Calculated properties

With optB88-vdW, we obtain for In substituting for Mg (site 2 of 3) in Mg7Sb (P-6m2) (1 in 42) a DOS within ~0.4 eV of EF of 0.376 states/eV per atom.

Calculations on V_Si× (site 3 of 3) in ordered TiSi0.75Ge0.25 (P2/m, #10) (32-atom host supercell) with rMS-RPBEl yield a DOS within ~0.4 eV of EF of 0.622 states/eV per atom.